First-principles data

Sn–O bond-breaking reaction in the etching of SnO2 by aqueous HF2⁻ with NH4⁺, modeled by the Sn(OH)3-OSn(OH)3 cluster, 3 further explicit waters, etchant at 1 mol/L, its parts already together, a path on which the metal first binds the new group | ωB97M-V/SMD//B3LYP-D4 (remark: this method missed its lab check; includes the metal's uptake of water; the metal may hold too few waters; forms with a further bridge, which can be much lower, were left out) | Gibbs free energy of the reactant complex relative to the separated reactants at 25 °C: -53.5 kJ mol⁻¹ | Gibbs free energy of the first transition state (Sn-F bond formation and H transfer) relative to the separated reactants at 25 °C: -37.3 kJ mol⁻¹ | ΔG(INT1) at 25 °C relative to separated reactants (scissile bond intact, incoming non-water ligand coordinated to the metal): -100.5 kJ mol⁻¹ | G(TS2) − G(separated reactants) at 25 °C (TS2: Sn–F formation + 2 H transfers): -55.8 kJ mol⁻¹ | Gibbs free energy change at 25 °C from the separated reactants to the second intermediate, with the bond intact and a new non-water ligand on the metal center: -128.3 kJ mol⁻¹ | ΔG(TS3, Sn–O cleavage) vs. separated reactants at 25 °C: -74.1 kJ mol⁻¹
the aqueous cleavage of the Si-O bond of Si(OSiH3)F2-OSiH3 (a cluster model of SiO2) by H2O2 (keeping its O-O bond), 3 further explicit waters, etchant at 1 mol/L, associative path | LC-ωPBE-D3(BJ)/SMD//B3LYP-D4 (remark: this method missed its lab check) | Gibbs free energy of the reactant complex relative to the separated reactants at 25 °C: 34.2 kJ mol⁻¹ | ΔG(INT) vs. separated reactants (adduct, 25 °C): 58.5 kJ mol⁻¹ | ΔG_TS2 (Si-O breaking + H transfer, T = 25 °C, relative to the free reactants): 79.3 kJ mol⁻¹ | relative free energy of the product complex (PC) at 25 °C, with the sum of the isolated reactants set to zero: 67.3 kJ mol⁻¹
breaking of the Si-N bond in a cluster model of SiCN, Si(NH2)3-N(CH3)SiH3, on reaction with OH⁻ in the aqueous phase, 3 further explicit waters, etchant at 1 mol/L, associative path | ωB97M-V/C-PCM//B3LYP-D4 (remark: this method missed its lab check) | Gibbs free energy of the reactant complex relative to the separated reactants at 25 °C: 35.3 kJ mol⁻¹ | ΔG_TS1 relative to the sum of the isolated reactants (Si–O bond making, T = 25 °C): 68.2 kJ mol⁻¹ | G_rel of the 1st intermediate (adduct, T = 25 °C, referenced to separated reactants): 45.1 kJ mol⁻¹ | ΔG of TS2 vs. separated reactants (H transfer, 25 °C): 51.4 kJ mol⁻¹ | ΔG of the second intermediate vs. separated reactants (adduct, 25 °C): 14.0 kJ mol⁻¹ | relative Gibbs energy of intermediate 3 (adduct, 25 °C, separated reactants = 0): 73.0 kJ mol⁻¹
aqueous cleavage of the Si-H bond of SiH-H on an edge of a ten-atom cage cut from silicon and capped with H, as on a (100) face (a cluster model of silicon) by OH⁻, 3 further explicit waters, etchant at 1 mol/L, associative path | ωB97M-V/SMD//B3LYP-D4 (remark: this method missed its lab check) | Gibbs free energy of the reactant complex relative to the separated reactants at 25 °C: 28.6 kJ mol⁻¹ | ΔG_TS1 relative to the sum of the isolated reactants (Si–O bond making, T = 25 °C): 51.4 kJ mol⁻¹ | G_rel of the 1st intermediate (adduct, T = 25 °C, referenced to separated reactants): 19.4 kJ mol⁻¹ | ΔG‡(TS2) with respect to the separated reactants for Si–H bond scission at 25 °C: 64.7 kJ mol⁻¹ | free energy of intermediate 2, with the bond cleaved and a new group on the centre, relative to the isolated reactants at 25 °C: 49.3 kJ mol⁻¹ | relative free energy of the product complex (PC) at 25 °C, with the sum of the isolated reactants set to zero: -62.5 kJ mol⁻¹
the aqueous cleavage of the Si-N bond of Si(NH2)3-NHCH3 (a cluster model of SiCN) by HF, 3 further explicit waters, etchant at 1 mol/L, associative path | r²SCAN-D4/SMD//B3LYP-D4 (remark: this method missed its lab check) | Gibbs free energy of the reactant complex relative to the separated reactants at 25 °C: -19.4 kJ mol⁻¹ | ΔG_TS1 relative to the sum of the isolated reactants (Si–F bond making, T = 25 °C): -1.0 kJ mol⁻¹ | ΔG(INT) vs. separated reactants (adduct, 25 °C): -59.2 kJ mol⁻¹ | ΔG‡(TS2) with respect to the separated reactants for Si–N bond scission at 25 °C: -34.4 kJ mol⁻¹ | relative free energy of the product complex (PC) at 25 °C, with the sum of the isolated reactants set to zero: -107.0 kJ mol⁻¹
the aqueous cleavage of the Ge-Ge bond of GeH2(GeH3)-GeH3 (a cluster model of germanium) by H2F3⁻, 3 further explicit waters, etchant at 1 mol/L, direct path with no adduct | r²SCAN-D4/SMD//B3LYP-D4 (remark: this method missed its lab check) | Gibbs free energy of the reactant complex relative to the separated reactants at 25 °C: 28.5 kJ mol⁻¹ | activation free energy with respect to the isolated reactants at 25 °C (Ge–Ge scission with Ge–F formation and 3 H transfers): 141.4 kJ mol⁻¹ | relative free energy of the product complex (PC) at 25 °C, with the sum of the isolated reactants set to zero: 43.3 kJ mol⁻¹
the aqueous cleavage of the Si-H bond of Si(SiH3)2F-H (a cluster model of silicon) by water, 3 further explicit waters, in pure water, associative path | DLPNO-CCSD(T)/CBS//B3LYP-D4 plus ωB97M-V/SMD solvation (remark: this method missed its lab check) | Gibbs free energy of the reactant complex relative to the separated reactants at 25 °C: 22.3 kJ mol⁻¹ | ΔG(INT) vs. separated reactants (adduct, 25 °C): 85.9 kJ mol⁻¹ | ΔG(TS2, Si–H cleavage + H transfer) vs. separated reactants at 25 °C: 89.3 kJ mol⁻¹ | relative free energy of the product complex (PC) at 25 °C, with the sum of the isolated reactants set to zero: -61.0 kJ mol⁻¹
aqueous Si-N scission with F⁻ as the etching species (Si(NH2)3-N(CH3)SiH3 cluster for SiCN), 3 further explicit waters, etchant at 1 mol/L, associative path | LC-ωPBE-D3(BJ)/SMD//B3LYP-D4 (remark: this method missed its lab check) | Gibbs free energy of the reactant complex relative to the separated reactants at 25 °C: 34.6 kJ mol⁻¹ | ΔG_TS1 relative to the sum of the isolated reactants (Si–F bond making, T = 25 °C): 79.9 kJ mol⁻¹ | G_rel of the 1st intermediate (adduct, T = 25 °C, referenced to separated reactants): 62.0 kJ mol⁻¹ | ΔG of TS2 vs. separated reactants (H transfer, 25 °C): 82.2 kJ mol⁻¹ | ΔG of the second intermediate vs. separated reactants (adduct, 25 °C): 70.8 kJ mol⁻¹ | ΔG(TS3, Si–N cleavage) vs. separated reactants at 25 °C: 77.7 kJ mol⁻¹
splitting of the silicon–hydrogen bond of Si(GeH3)2(SiH3)–H (a cluster mimicking SiGe) by the HF2⁻ anion in water, 3 further explicit waters, etchant at 1 mol/L, associative path | PBE0-D3(BJ)/SMD//B3LYP-D4 (remark: this method missed its lab check) | Gibbs free energy of the reactant complex relative to the separated reactants at 25 °C: 31.1 kJ mol⁻¹ | relative Gibbs free energy of TS1 (Si-F bond forming and 2 H transfers, 25 °C, separated reactants set to zero): 69.9 kJ mol⁻¹ | ΔG(INT) vs. separated reactants (adduct, 25 °C): 65.4 kJ mol⁻¹ | ΔG(TS2, Si–H cleavage + H transfer) vs. separated reactants at 25 °C: 91.1 kJ mol⁻¹ | relative free energy of the product complex (PC) at 25 °C, with the sum of the isolated reactants set to zero: -10.7 kJ mol⁻¹
Si-Si bond cleavage in Si(SiH3)2(OH)-SiH3 (a cluster model of silicon) by OH⁻ in aqueous solution, 1 further explicit water, etchant at 1 mol/L, associative path | r²SCAN-D4/SMD//B3LYP-D4 (remark: this method missed its lab check; with so few waters the separated reactants lie too high, so the etchant seems too reactive) | Gibbs free energy of the reactant complex relative to the separated reactants at 25 °C: -44.4 kJ mol⁻¹ | Gibbs free energy of the first transition state (Si-O bond formation and H transfer) relative to the separated reactants at 25 °C: 18.0 kJ mol⁻¹ | G_rel of the 1st intermediate (adduct, T = 25 °C, referenced to separated reactants): -18.5 kJ mol⁻¹ | free energy of the second transition state (Si–Si bond breaking) with respect to the isolated reactants at 25 °C: -1.6 kJ mol⁻¹ | free energy of intermediate 2, with the bond cleaved and a new group on the centre, relative to the isolated reactants at 25 °C: -23.6 kJ mol⁻¹ | free energy of the H-transfer transition state TS3 relative to the isolated reactants at 25 °C: -25.1 kJ mol⁻¹
oxidation of the Si–Si bond in the silicon cluster model SiH2(OH)–SiH2OH by aqueous peracetic acid, 3 further explicit waters, etchant at 1 mol/L, multistep oxidation | ωB97M-V/SMD//B3LYP-D4 (remark: this method missed its lab check) | Gibbs free energy of the reactant complex relative to the separated reactants at 25 °C: 20.5 kJ mol⁻¹ | relative Gibbs free energy of TS1 (Si-O bond forming and 2 H transfers, 25 °C, separated reactants set to zero): 63.6 kJ mol⁻¹ | ΔG(INT) vs. separated reactants (adduct, 25 °C): 60.0 kJ mol⁻¹ | TS2 free energy at 25 °C referenced to infinitely separated reactants (Si-O bond making, Si-Si and O-O bond breaking): 73.5 kJ mol⁻¹ | relative free energy of the product complex (PC) at 25 °C, with the sum of the isolated reactants set to zero: -562.5 kJ mol⁻¹
reaction of F⁻(aq) with the low-k SiOCH model cluster SiF3-CH3 that breaks the Si–C bond, no further explicit waters, etchant at 1 mol/L, associative path | PBE0-D3(BJ)/SMD//B3LYP-D4 (remark: this method missed its lab check; with so few waters the separated reactants lie too high, so the etchant seems too reactive) | Gibbs free energy of the reactant complex relative to the separated reactants at 25 °C: 15.1 kJ mol⁻¹ | ΔG(INT) vs. separated reactants (adduct, 25 °C): -80.2 kJ mol⁻¹
the aqueous cleavage of the Si-O bond of Si(CH2SiH3)(OH)2-OSiH3 (a cluster model of a low-k film or a silane's monolayer) by H3PO4, 3 further explicit waters, etchant at 1 mol/L, associative path | ωB97M-V/SMD//B3LYP-D4 (remark: this method missed its lab check) | Gibbs free energy of the reactant complex relative to the separated reactants at 25 °C: 16.4 kJ mol⁻¹ | ΔG_TS1 relative to the sum of the isolated reactants (Si–O bond making, T = 25 °C): 62.2 kJ mol⁻¹ | G_rel of the 1st intermediate (adduct, T = 25 °C, referenced to separated reactants): 60.1 kJ mol⁻¹ | ΔG of TS2 vs. separated reactants (H transfer, 25 °C): 69.1 kJ mol⁻¹ | ΔG of the second intermediate vs. separated reactants (adduct, 25 °C): 63.7 kJ mol⁻¹ | Gibbs free energy at 25 °C of the 3rd activated complex (Si-O bond scission plus 2 hydrogen transfers) minus that of the isolated reactants: 88.4 kJ mol⁻¹
aqueous hydrolysis of the silicon model compound SiH(SiH3)F-SiH3 at the Si-Si bond, 3 further explicit waters, in pure water, associative path | r²SCAN-D4/SMD//B3LYP-D4 (remark: this method missed its lab check) | Gibbs free energy of the reactant complex relative to the separated reactants at 25 °C: 17.6 kJ mol⁻¹ | ΔG(INT) vs. separated reactants (adduct, 25 °C): 60.6 kJ mol⁻¹ | ΔG‡ of TS2 for Si–Si scission with 2 H transfers at 25 °C, measured from the separated reactants: 82.9 kJ mol⁻¹ | relative free energy of the product complex (PC) at 25 °C, with the sum of the isolated reactants set to zero: -78.8 kJ mol⁻¹
aqueous cleavage of the Si-N bond of Si(OH)3-NHSiH3 (a cluster model of silicon nitride) by water (helped by NH4⁺), 3 further explicit waters, etchant at 1 mol/L, associative path | ωB97M-V/SMD//B3LYP-D4 (remark: this method missed its lab check) | Gibbs free energy of the reactant complex relative to the separated reactants at 25 °C: 21.1 kJ mol⁻¹ | Gibbs free energy of the first transition state (Si-O bond formation and H transfer) relative to the separated reactants at 25 °C: 71.1 kJ mol⁻¹ | G_rel of the 1st intermediate (adduct, T = 25 °C, referenced to separated reactants): 61.4 kJ mol⁻¹ | free energy of the second transition state (2 hydrogen transfers) with respect to the isolated reactants at 25 °C: 64.3 kJ mol⁻¹ | ΔG of the second intermediate vs. separated reactants (adduct, 25 °C): 27.3 kJ mol⁻¹ | ΔG(TS3, Si–N cleavage) vs. separated reactants at 25 °C: 35.3 kJ mol⁻¹
wet-etch step in which HF in water breaks the Si-O bond of Si(OH)3-OGe(OH)3 (cluster model of the oxide formed on SiGe), 3 further explicit waters, etchant at 1 mol/L, associative path | PBE0-D3(BJ)/SMD//B3LYP-D4 (remark: this method missed its lab check) | Gibbs free energy of the reactant complex relative to the separated reactants at 25 °C: 6.4 kJ mol⁻¹ | Gibbs free energy of the first transition state (Si-F bond formation and H transfer) relative to the separated reactants at 25 °C: 48.8 kJ mol⁻¹ | G_rel of the 1st intermediate (adduct, T = 25 °C, referenced to separated reactants): 29.9 kJ mol⁻¹ | ΔG of TS2 vs. separated reactants (H transfer, 25 °C): 30.4 kJ mol⁻¹ | ΔG of the second intermediate vs. separated reactants (adduct, 25 °C): 27.0 kJ mol⁻¹ | ΔG(TS3, Si–O cleavage) vs. separated reactants at 25 °C: 31.1 kJ mol⁻¹
Si(SiH3)2(OH)-SiH3 + HO2⁻ (aqueous Si–Si cleavage, O–O bond retained, Si cluster model), 3 further explicit waters, etchant at 1 mol/L, associative path | LC-ωPBE-D3(BJ)/SMD//B3LYP-D4 (remark: this method missed its lab check) | Gibbs free energy of the reactant complex relative to the separated reactants at 25 °C: -14.9 kJ mol⁻¹ | ΔG_TS1 relative to the sum of the isolated reactants (Si–O bond making, T = 25 °C): 25.0 kJ mol⁻¹ | G_rel of the 1st intermediate (adduct, T = 25 °C, referenced to separated reactants): 16.9 kJ mol⁻¹ | free energy of the second transition state (Si–Si bond breaking) with respect to the isolated reactants at 25 °C: 54.3 kJ mol⁻¹ | free energy of intermediate 2, with the bond cleaved and a new group on the centre, relative to the isolated reactants at 25 °C: 37.7 kJ mol⁻¹ | free energy of the H-transfer transition state TS3 relative to the isolated reactants at 25 °C: 38.4 kJ mol⁻¹
the aqueous cleavage of the Zn-O bond of Zn(OH)(H2O)2-OIn(OH)2(H2O) (a cluster model of an oxide of In, Ga, Zn or Sn, such as IGZO or ITO) by F⁻, 3 further explicit waters, etchant at 1 mol/L, a path on which the metal first binds the new group | LC-ωPBE-D3(BJ)/SMD//B3LYP-D4 (remark: this method missed its lab check; includes the metal's uptake of water; the metal may hold too few waters; forms with a further bridge, which can be much lower, were left out) | Gibbs free energy of the reactant complex relative to the separated reactants at 25 °C: 13.8 kJ mol⁻¹ | ΔG_TS1 relative to the sum of the isolated reactants (Zn–F bond making, T = 25 °C): 31.9 kJ mol⁻¹ | relative free energy of the pre-cleavage intermediate carrying a new non-aqua ligand on the metal (25 °C, sum of isolated reactants set to zero): 3.2 kJ mol⁻¹ | ΔG‡(TS2) with respect to the separated reactants for Zn–O bond scission at 25 °C: 39.0 kJ mol⁻¹ | relative free energy of the product complex (PC) at 25 °C, with the sum of the isolated reactants set to zero: 24.4 kJ mol⁻¹
Si-C cleavage by OH⁻(aq) in Si(CH2SiH3)2(OH)-CH2SiH3 (cluster model for SiC or SiCO), 3 further explicit waters, etchant at 1 mol/L, associative path | ωB97M-V/C-PCM//B3LYP-D4 (remark: this method missed its lab check) | Gibbs free energy of the reactant complex relative to the separated reactants at 25 °C: -4.3 kJ mol⁻¹ | ΔG_TS1 relative to the sum of the isolated reactants (Si–O bond making, T = 25 °C): 65.6 kJ mol⁻¹ | ΔG(INT) vs. separated reactants (adduct, 25 °C): 50.7 kJ mol⁻¹ | G(TS2) − ΣG(isolated reactants) for Si–C bond breaking with H transfer at 25 °C: 109.9 kJ mol⁻¹ | relative free energy of the product complex (PC) at 25 °C, with the sum of the isolated reactants set to zero: -80.9 kJ mol⁻¹
cleavage of the Sc–N bond by H3PO4 in water for the Sc(OH)2(H2O)-NHSc(OH)2(H2O) cluster model of ScN, 3 further explicit waters, etchant at 1 mol/L, a path on which the metal first binds the new group | r²SCAN-D4/SMD//B3LYP-D4 (remark: this method missed its lab check; includes the metal's uptake of water; the metal may hold too few waters; forms with a further bridge, which can be much lower, were left out) | Gibbs free energy of the reactant complex relative to the separated reactants at 25 °C: -106.5 kJ mol⁻¹ | ΔG_TS1 relative to the sum of the isolated reactants (Sc–O bond making, T = 25 °C): -98.9 kJ mol⁻¹ | ΔG(INT1) at 25 °C relative to separated reactants (scissile bond intact, incoming non-water ligand coordinated to the metal): -136.1 kJ mol⁻¹ | Gibbs energy of the Sc–O bond-forming transition state (TS2) at 25 °C measured from the reactants at infinite separation: -107.9 kJ mol⁻¹ | Gibbs free energy change at 25 °C from the separated reactants to the second intermediate, with the bond intact and a new non-water ligand on the metal center: -142.7 kJ mol⁻¹ | relative free energy of the product complex (PC) at 25 °C, with the sum of the isolated reactants set to zero: -198.1 kJ mol⁻¹
the aqueous oxidation of the Ge-Si bond of Ge(SiH3)(OH)2-SiH3 (a cluster model of SiGe) by H2O2, 1 further explicit water, etchant at 1 mol/L, multistep oxidation | ωB97M-V/SMD//B3LYP-D4 (remark: this method missed its lab check) | Gibbs free energy of the reactant complex relative to the separated reactants at 25 °C: 20.4 kJ mol⁻¹ | relative Gibbs free energy of TS1 (Si-O bond forming and 2 H transfers, 25 °C, separated reactants set to zero): 90.2 kJ mol⁻¹ | Gibbs energy at 25 °C of intermediate 1 (bond not yet cleaved) with respect to the infinitely separated reactants: 88.6 kJ mol⁻¹ | ΔG‡(TS2) with respect to the separated reactants for Ge–Si bond scission at 25 °C: 99.0 kJ mol⁻¹ | ΔG of IM2 relative to isolated reactants at 25 °C (bond broken, vacated site empty): 32.6 kJ mol⁻¹ | Gibbs energy of the third transition state relative to the separated reactants (Ge-O forms, O-O breaks and 2 H transfers, 25 °C): 74.0 kJ/mol
the aqueous cleavage of the Si-Ge bond of SiH2(GeH3)-GeH3 (a cluster model of SiGe) by water (helped by H3PO4), 3 further explicit waters, etchant at 1 mol/L, direct path with no adduct | r²SCAN-D4/SMD//B3LYP-D4 (remark: this method missed its lab check) | Gibbs free energy of the reactant complex relative to the separated reactants at 25 °C: 27.6 kJ mol⁻¹ | free energy of TS1 (forming Si-O, breaking Si-Ge) relative to isolated reactants at 25 °C: 131.1 kJ mol⁻¹ | free energy of the second transition state (3 hydrogen transfers) with respect to the isolated reactants at 25 °C: 122.6 kJ mol⁻¹ | relative free energy of the product complex (PC) at 25 °C, with the sum of the isolated reactants set to zero: -15.2 kJ mol⁻¹
cleavage of the Si–O bond by HCl in water for the Si(OSiH3)(OH)2-OSiH3 cluster model of SiO2, 3 further explicit waters, etchant at 1 mol/L, its parts already together, associative path | ωB97M-V/C-PCM//B3LYP-D4 (remark: this method missed its lab check) | Gibbs free energy of the reactant complex relative to the separated reactants at 25 °C: 16.8 kJ mol⁻¹ | ΔG(INT) vs. separated reactants (adduct, 25 °C): 81.2 kJ mol⁻¹ | ΔG‡(TS2) with respect to the separated reactants for Si–O bond scission at 25 °C: 84.1 kJ mol⁻¹ | relative free energy of the product complex (PC) at 25 °C, with the sum of the isolated reactants set to zero: 59.7 kJ mol⁻¹
aqueous cleavage of the Si-C bond of Si(OH)3-CH2NH2 (a cluster model of a low-k film, as made or after a plasma) by F⁻, 3 further explicit waters, etchant at 1 mol/L, associative path | ωB97M-V/C-PCM//B3LYP-D4 (remark: this method missed its lab check) | Gibbs free energy of the reactant complex relative to the separated reactants at 25 °C: 15.8 kJ mol⁻¹ | ΔG_TS1 relative to the sum of the isolated reactants (Si–F bond making, T = 25 °C): 70.4 kJ mol⁻¹ | ΔG(INT) vs. separated reactants (adduct, 25 °C): 54.3 kJ mol⁻¹ | G(TS2) − ΣG(isolated reactants) for Si–C bond breaking with H transfer at 25 °C: 106.3 kJ mol⁻¹ | relative free energy of the product complex (PC) at 25 °C, with the sum of the isolated reactants set to zero: -81.1 kJ mol⁻¹
the aqueous cleavage of the Si-Si bond of SiH2-SiH2 in the ring SiH2(SiH2)3 (a cluster model of amorphous silicon) by F⁻, 3 further explicit waters, etchant at 1 mol/L, associative path | DLPNO-CCSD(T)/CBS//B3LYP-D4 plus ωB97M-V/SMD solvation (remark: this method missed its lab check) | Gibbs free energy of the reactant complex relative to the separated reactants at 25 °C: 27.5 kJ mol⁻¹ | ΔG_TS1 relative to the sum of the isolated reactants (Si–F bond making, T = 25 °C): 57.4 kJ mol⁻¹ | G_rel of the 1st intermediate (adduct, T = 25 °C, referenced to separated reactants): 43.5 kJ mol⁻¹ | free energy of the second transition state (Si–Si bond breaking) with respect to the isolated reactants at 25 °C: 46.2 kJ mol⁻¹ | free energy of intermediate 2, with the bond cleaved and a new group on the centre, relative to the isolated reactants at 25 °C: 39.7 kJ mol⁻¹ | ΔG(INT3) vs. separated reactants (bond broken, new group on the center, 25 °C): 42.5 kJ mol⁻¹
H3O⁺-assisted cleavage of the Si-O bond in the HSQ model cluster SiH3-OSiH3 by aqueous HF, 3 further explicit waters, etchant at 1 mol/L, its parts already together, associative path | LC-ωPBE-D3(BJ)/SMD//B3LYP-D4 (remark: this method missed its lab check) | Gibbs free energy of the reactant complex relative to the separated reactants at 25 °C: 37.2 kJ mol⁻¹ | G_rel of the 1st intermediate (adduct, T = 25 °C, referenced to separated reactants): 55.8 kJ mol⁻¹ | ΔG of the second intermediate vs. separated reactants (adduct, 25 °C): 29.2 kJ mol⁻¹ | relative free energy of the product complex (PC) at 25 °C, with the sum of the isolated reactants set to zero: 21.1 kJ mol⁻¹
aqueous cleavage of the Al-O bond of [Al(OH)3-OSi(OH)3]⁻ (a cluster model of a silicate of Al) by acid hydrolysis with H3O⁺, 3 further explicit waters, etchant at 1 mol/L, hydrolysis | ωB97M-V/SMD//B3LYP-D4 (remark: this method missed its lab check; includes the metal's uptake of water; the metal may hold too few waters; forms with a further bridge, which can be much lower, were left out) | Gibbs free energy of the reactant complex relative to the separated reactants at 25 °C: -21.0 kJ mol⁻¹ | ΔG(separated reactants → TS) at 25 °C for Al–O rupture: 22.1 kJ mol⁻¹ | relative free energy of the product complex (PC) at 25 °C, with the sum of the isolated reactants set to zero: 2.8 kJ mol⁻¹
breaking of the Si-O bond in a cluster model of SiO2, Si(OH)3-OSi(OH)3, on reaction with OH⁻ in the aqueous phase, 3 further explicit waters, etchant at 1 mol/L, associative path | ωB97M-V/C-PCM//B3LYP-D4 (remark: this method missed its lab check) | Gibbs free energy of the reactant complex relative to the separated reactants at 25 °C: -33.9 kJ mol⁻¹ | Gibbs free energy of the first transition state (Si-O bond formation and H transfer) relative to the separated reactants at 25 °C: 12.3 kJ mol⁻¹ | ΔG(INT) vs. separated reactants (adduct, 25 °C): -12.4 kJ mol⁻¹ | ΔG‡(TS2) with respect to the separated reactants for Si–O bond scission at 25 °C: 11.4 kJ mol⁻¹ | relative free energy of the product complex (PC) at 25 °C, with the sum of the isolated reactants set to zero: -23.0 kJ mol⁻¹
aqueous cleavage of the Si-O bond of Si(OH)F2-OSiH3 (a cluster model of SiO2) by water (helped by acetic acid), 3 further explicit waters, etchant at 1 mol/L, associative path | PBE0-D3(BJ)/SMD//B3LYP-D4 (remark: this method missed its lab check) | Gibbs free energy of the reactant complex relative to the separated reactants at 25 °C: 11.2 kJ mol⁻¹ | ΔG_TS1 relative to the sum of the isolated reactants (Si–O bond making, T = 25 °C): 36.5 kJ mol⁻¹ | G_rel of the 1st intermediate (adduct, T = 25 °C, referenced to separated reactants): 17.7 kJ mol⁻¹ | free energy of the second transition state (2 hydrogen transfers) with respect to the isolated reactants at 25 °C: 28.1 kJ mol⁻¹ | ΔG of the second intermediate vs. separated reactants (adduct, 25 °C): 27.4 kJ mol⁻¹ | free energy of the H-transfer transition state TS3 relative to the isolated reactants at 25 °C: 39.4 kJ mol⁻¹
aqueous cleavage of the In-O bond of In(OH)2(H2O)-OGa(OH)2(H2O) (a cluster model of an oxide of In, Ga, Zn or Sn, such as IGZO or ITO) by F⁻, 3 further explicit waters, etchant at 1 mol/L, a path on which the metal first binds the new group | r²SCAN-D4/SMD//B3LYP-D4 (remark: this method missed its lab check; includes the metal's uptake of water; the metal may hold too few waters; forms with a further bridge, which can be much lower, were left out) | Gibbs free energy of the reactant complex relative to the separated reactants at 25 °C: -37.5 kJ mol⁻¹ | ΔG_TS1 relative to the sum of the isolated reactants (In–F bond making, T = 25 °C): -12.3 kJ mol⁻¹ | relative free energy of the pre-cleavage intermediate carrying a new non-aqua ligand on the metal (25 °C, sum of isolated reactants set to zero): -49.7 kJ mol⁻¹ | ΔG‡(TS2) with respect to the separated reactants for In–O bond scission at 25 °C: -21.6 kJ mol⁻¹ | relative free energy of the product complex (PC) at 25 °C, with the sum of the isolated reactants set to zero: -29.7 kJ mol⁻¹
Si-O scission by OH⁻(aq) in Si(OH)3-OHf(OH)3 (Hf silicate cluster), 3 further explicit waters, etchant at 1 mol/L, associative path | ωB97M-V/SMD//B3LYP-D4 (remark: this method missed its lab check; includes the metal's uptake of water; the metal may hold too few waters; forms with a further bridge, which can be much lower, were left out) | Gibbs free energy of the reactant complex relative to the separated reactants at 25 °C: -87.8 kJ mol⁻¹ | ΔG_TS1 relative to the sum of the isolated reactants (Si–O bond making, T = 25 °C): -9.2 kJ mol⁻¹ | G_rel of the 1st intermediate (adduct, T = 25 °C, referenced to separated reactants): -18.1 kJ mol⁻¹ | ΔG of the second intermediate vs. separated reactants (adduct, 25 °C): -40.5 kJ mol⁻¹ | ΔG(TS3, Si–O cleavage) vs. separated reactants at 25 °C: -28.7 kJ mol⁻¹ | relative free energy of the product complex (PC) at 25 °C, with the sum of the isolated reactants set to zero: -70.5 kJ mol⁻¹
the aqueous cleavage of the Hf-O bond of Hf(OH)3-OY(OH)2(H2O) (a cluster model of doped or mixed HfO2) by HF, 3 further explicit waters, etchant at 1 mol/L, a path on which the metal first binds the new group | ωB97M-V/SMD//B3LYP-D4 (remark: this method missed its lab check; includes the metal's uptake of water; the metal may hold too few waters; forms with a further bridge, which can be much lower, were left out) | Gibbs free energy of the reactant complex relative to the separated reactants at 25 °C: -112.6 kJ mol⁻¹ | ΔG_TS1 relative to the sum of the isolated reactants (Hf–F bond making, T = 25 °C): -91.7 kJ mol⁻¹ | relative free energy of the pre-cleavage intermediate carrying a new non-aqua ligand on the metal (25 °C, sum of isolated reactants set to zero): -154.3 kJ mol⁻¹ | ΔG‡(TS2) with respect to the separated reactants for Hf–O bond scission at 25 °C: -91.8 kJ mol⁻¹ | relative free energy of the product complex (PC) at 25 °C, with the sum of the isolated reactants set to zero: -121.3 kJ mol⁻¹